compound; space group; case; functional; remark; result; experimental value
interstitial oxygen in amorphous indium gallium oxide (In:Ga = 3:1); -; where at net charge 0 the defect is a peroxide dumbbell, its two O ends bound to In at 2.09/2.23 Å and 2.20/2.22 Å respectively; r2SCAN; "a learned potential made the glass; not checked against measurements, and a related check on crystals missed; one site in one model"; (0/2-) transition level above the valence band 0.74 eV; -
zinc-blende ZnS; -; molybdenum atom occupying a zinc lattice site (Mo_Zn); HSE06; "less sure for a partly filled d or f shell; the host's gap may be too narrow"; "(2+/+) double donor level above the valence band 1.12 eV; (2+/+) double donor level below the conduction band 2.25 eV; (+/0) donor level above the valence band 1.97 eV; donor ionization energy (+/0) 1.41 eV; acceptor ionization energy (0/-) 3.03 eV; (0/-) acceptor level below the conduction band 0.34 eV"; -
4H-silicon carbide; -; defect pair of a magnesium atom occupying a silicon lattice site and a magnesium atom occupying a silicon lattice site (Mg_Si–Mg_Si), lowest-energy configuration for each charge state; DD-r2SCAN; "the spin is unsure; not checked against measurements"; "acceptor ionization energy (0/-) 0.82 eV; pressure coefficient of the (0/-1) transition level relative to the valence band maximum 1 meV/GPa; pressure derivative of the (0/-1) level depth below the conduction-band minimum 2 meV/GPa"; -
interstitially incorporated Rh in amorphous Si2N2O; -; cell average, taking the minimum-energy configuration from each cell; PBEsol on r2SCAN geometries; "not checked against measurements; a learned potential made the glass; the guest binds to a flaw of the glass in some cells; this method may prefer other sites"; (+/0) donor level above the valence band 0.49 eV; -
OH on Se's site in free-standing monolayer GeSe (puckered); -; -; r2SCAN+rVV10; "one charge is never the lowest in HSE06 (negative U); such values missed their lab check"; "(+/0) donor level above the valence band 0.64 eV; donor ionization energy (+/0) 0.97 eV; Fermi-level position of the +1/0 charge-state transition, with the vacuum level as zero -4.35 eV; acceptor ionization energy (0/-) 0.60 eV; (0/-) acceptor level below the conduction band 1.01 eV; Fermi-level position of the 0/-1 charge-state transition, with the vacuum level as zero -4.39 eV"; -
MgZn3Se4; P-43m; rhenium atom occupying a magnesium lattice site (Re_Mg), chemically ordered alloy; r2SCAN with HSE06 band edges; "spin-orbit coupling matters here, and is left out; less sure for a partly filled d or f shell; the host's gap may be too narrow"; "(2+/+) double donor level above the valence band 0.79 eV; (2+/+) double donor level below the conduction band 1.85 eV; (+/0) donor level above the valence band 1.86 eV; donor ionization energy (+/0) 0.78 eV"; -
wurtzite GaN; P63mc; Ca on Ga's site next to a vacancy of N, in its lowest form at each charge; DD-r2SCAN; not checked against measurements; "(+/0) donor level above the valence band 1.09 eV; pressure coefficient of the (+1/0) transition level relative to the valence band maximum -27 meV/GPa; pressure derivative of the (+1/0) level depth below the conduction-band minimum 64 meV/GPa"; -
zinc selenide; -; arsenic atom occupying a selenium lattice site (As_Se), lowest-energy configuration for each charge state; DD-r2SCAN; not checked against measurements; "acceptor ionization energy (0/-) 0.71 eV; pressure coefficient of the (0/-1) transition level relative to the valence band maximum -10 meV/GPa; pressure derivative of the (0/-1) level depth below the conduction-band minimum 80 meV/GPa"; ZnSe (F-43m): defect level above the valence band 110 meV (for As, acceptor, approximate value)
quartz (silica); P3221; defect pair of an oxygen vacancy and a zirconium atom occupying a silicon lattice site (V_O–Zr_Si), spin magnetic moments of 0 and 1 μB in charge states +2 and +1, respectively, metastable in charge state +1; HSE06; "it has rearranged away from the named sites; one charge is never the lowest (negative U); an unsure charge correction"; "(2+/+) double donor level above the valence band 4.57 eV; (2+/+) double donor level below the conduction band 3.25 eV"; -
C_S adjacent to V_S in the same S plane, free-standing 2H-WS2 single layer; -; -; dielectric-dependent range-separated hybrid r2SCAN; "a charge is only barely stable; such values missed their lab check"; "(+/0) donor level above the valence band 0.12 eV; donor ionization energy (+/0) 2.81 eV; Fermi-level position of the +1/0 charge-state transition, with the vacuum level as zero -6.32 eV"; -
cubic aluminum phosphide; -; palladium atom occupying an aluminum lattice site (Pd_Al); G0W0 from r2SCAN + r2SCAN relaxation energies; "less sure for a partly filled d or f shell; not converged with the cell's size; not checked against measurements"; (+/0) donor level above the valence band 0.70 eV; -
InAlP2; P-4m2; rhodium atom occupying an aluminum lattice site (Rh_Al); DD-RSH-CAM; less sure for a partly filled d or f shell; "(-/2-) double acceptor level above the valence band 1.98 eV; (-/2-) double acceptor level below the conduction band 0.40 eV"; -
ScAl7N8; Cm; potassium atom occupying a scandium lattice site (K_Sc), chemically ordered alloy; DD-RSH-CAM; -; "(2+/+) double donor level above the valence band 1.37 eV; (2+/+) double donor level below the conduction band 4.64 eV; (+/0) donor level above the valence band 2.07 eV; donor ionization energy (+/0) 3.94 eV; acceptor ionization energy (0/-) 2.60 eV; (0/-) acceptor level below the conduction band 3.40 eV"; -
PZT 50/50; R3m; niobium atom occupying a lead lattice site (Nb_Pb), site 3a, first coordination shell 9 × O, average site–O distance 2.77 Å; r2SCAN with HSE06 band edges; "a lower state may be missing; less sure for a partly filled d or f shell; a charge may not be stable; the host's gap is unsure"; "(+/0) donor level above the valence band 3.22 eV; donor ionization energy (+/0) 0.65 eV"; -
MgZnO2; Pmc21; ruthenium atom occupying a magnesium lattice site (Ru_Mg), chemically ordered alloy; r2SCAN with HSE06 band edges; "less sure for a partly filled d or f shell; an unsure finite-size correction; the host's gap may be too narrow"; "(3+/2+) triple donor level above the valence band 0.48 eV; (3+/2+) triple donor level below the conduction band 3.38 eV"; -
fluorite calcium fluoride; -; rhenium atom occupying a calcium lattice site (Re_Ca); DD-RSH-CAM; "spin-orbit coupling matters here, and is left out; less sure for a partly filled d or f shell; the carriers may be the host's own; a charge may not be stable; the host's gap may be too wide"; "(4+/3+) transition level above the valence band 3.22 eV; (4+/3+) transition level below the conduction band 10.13 eV"; -